Computed values

Crystal & Symmetry & System & Theory & Remark & Result & measured \\
\hline
ScIn & P4/mmm & - & optB86b-vdW & - & density of states within about 0.4 eV of the Fermi level 0.888 states/eV per atom & - \\
Ni$_{8}$Al$_{3}$C & P422, tetragonal & - & rSCAN & - & density of states within about 0.4 eV of the Fermi level 0.636 states/eV per atom & - \\
Nb$_{5}$VMo$_{2}$ & C2, monoclinic & - & r2SCAN & - & density of states within about 0.4 eV of the Fermi level 1.010 states/eV per atom; shear modulus (Hill average) 39.28 GPa; Young's modulus (Hill average) 110.5 GPa; highest zone-centre vibration of the computed cell 243.2 cm⁻¹; energy of mixing from V3Mo and Nb3Mo in the Immm structure 24.48 meV/atom; Poisson's ratio (Hill average) 0.406 & - \\
RuO2 & P42/mnm & - & SCAN+rVV10 & - & density of states within about 0.4 eV of the Fermi level 0.565 states/eV per atom & - \\
Ba$_{2}$BeAs$_{2}$ & Cmc2$_{1}$, orthorhombic & - & r2SCAN & - & density of states within about 0.4 eV of the Fermi level 0.107 states/eV per atom; highest zone-centre vibration of the computed cell 506.3 cm⁻¹ & - \\
HfTi$_{2}$V$_{6}$Mn$_{3}$ & Immm, orthorhombic & - & HSEsol & - & density of states within about 0.4 eV of the Fermi level 0.646 states/eV per atom; energy of mixing from TiV2Mn and HfV2Mn in the Immm structure 4.145 meV/atom & - \\
Ba$_{3}$Lu$_{2}$O$_{7}$ & I4/mmm, tetragonal & under biaxial strain of +2% in the (110) plane & HSE06 & - & density of states within about 0.4 eV of the Fermi level 0.748 states/eV per atom; energy relative to the unstrained cell 7.029 meV/atom; mean in-plane stress, positive in tension 3.106 GPa & - \\
In2SbN & P-4m2 & - & TASK & - & density of states within about 0.4 eV of the Fermi level 0.418 states/eV per atom & - \\
Au$_{2}$In$_{7}$Sn & P1, triclinic & - & r2SCAN & doubtful & density of states within about 0.4 eV of the Fermi level 0.356 states/eV per atom; energy of mixing from AuSn4 and AuIn4 in the Ccce structure -8.306 meV/atom & - \\
Fe$_{2}$AlGaGe$_{2}$ & P4mm, tetragonal & - & PBEsol & - & density of states within about 0.4 eV of the Fermi level 0.629 states/eV per atom; highest zone-centre vibration of the computed cell 358.6 cm⁻¹; energy of mixing from FeAlGe and FeGaGe in the P4/nmm structure -0.432 meV/atom & - \\
SrYGa$_{4}$ & F-43m, cubic & - & HSE06 & - & density of states within about 0.4 eV of the Fermi level 0.397 states/eV per atom; highest zone-centre vibration of the computed cell 213.7 cm⁻¹ & - \\
La$_{4}$Pd$_{3}$O$_{8}$ & I4/mmm, tetragonal & under biaxial strain of +1.6% in the (001) plane & HSE06 & - & density of states within about 0.4 eV of the Fermi level 0.133 states/eV per atom; energy relative to the unstrained cell 9.544 meV/atom; mean in-plane stress, positive in tension 6.370 GPa & - \\
SnGe$_{5}$P$_{6}$ & Cm, monoclinic & P = 6 GPa & r2SCAN+D3(BJ) & - & density of states within about 0.4 eV of the Fermi level 0.089 states/eV per atom & - \\
Ti$_{2}$MnIn & Cmmm, orthorhombic & - & PBEsol & doubtful: it relaxed to a cell whose proportions differ from the given one's by over 8% & density of states within about 0.4 eV of the Fermi level 0.604 states/eV per atom & - \\
Ba$_{4}$PdP & P2/m, monoclinic & - & r2SCAN+SOC & - & density of states within about 0.4 eV of the Fermi level 0.681 states/eV per atom & - \\
CaTaO$_{3}$ & P4/mbm, tetragonal & - & r2SCAN & - & density of states within about 0.4 eV of the Fermi level 0.256 states/eV per atom & - \\
Co$_{5}$PtCu$_{6}$ & P-62m, hexagonal & - & HSE06 & - & density of states within about 0.4 eV of the Fermi level 0.294 states/eV per atom; spin polarisation near the Fermi level -17.94 %; largest spin moment on one atom 2.275 μB & - \\
LaLuSeS & Cm, monoclinic & - & HSE06 & - & density of states within about 0.4 eV of the Fermi level 0.336 states/eV per atom & - \\
Nb$_{5}$Re & P4/mmm, tetragonal & - & r2SCAN & - & density of states within about 0.4 eV of the Fermi level 0.885 states/eV per atom; highest zone-centre vibration of the computed cell 245.4 cm⁻¹ & - \\
TiAlN$_{2}$ & P4/mmm, tetragonal & - & PBEsol & - & density of states within about 0.4 eV of the Fermi level 0.268 states/eV per atom; shear modulus (Hill average) 193.9 GPa; Young's modulus (Hill average) 470.6 GPa; highest zone-centre vibration of the computed cell 641.2 cm⁻¹; energy of mixing from AlN and TiN in the Fm-3m structure 165.7 meV/atom; Poisson's ratio (Hill average) 0.213 & Ti0.5Al0.5N (alloy): Young's modulus 450 GPa (film, approximate, sputtered coating, residual stress -1.5 GPa) \\
CdNSe3 & R-3 & - & rVV10 & - & density of states within about 0.4 eV of the Fermi level 0.227 states/eV per atom & - \\
Sc6Ir3NiPd2 & Cmmm & - & TM & - & density of states within about 0.4 eV of the Fermi level 0.542 states/eV per atom; energy of mixing from Sc2IrPd and Sc2IrNi in the P4/mmm structure 7.214 meV/atom & - \\
Sr$_{3}$Ag$_{2}$Zn & P2/m, monoclinic & - & r2SCAN+D3(BJ) & - & density of states within about 0.4 eV of the Fermi level 0.718 states/eV per atom & - \\
Zr$_{3}$ScFe$_{2}$Pd$_{2}$ & I4mm, tetragonal & - & r2SCAN & - & density of states within about 0.4 eV of the Fermi level 0.735 states/eV per atom; spin polarisation near the Fermi level -4.24 %; highest zone-centre vibration of the computed cell 245.2 cm⁻¹; largest spin moment on one atom 1.907 μB; energy of mixing from Zr2FePd and Sc2FePd in the P4/mmm structure -14.48 meV/atom & - \\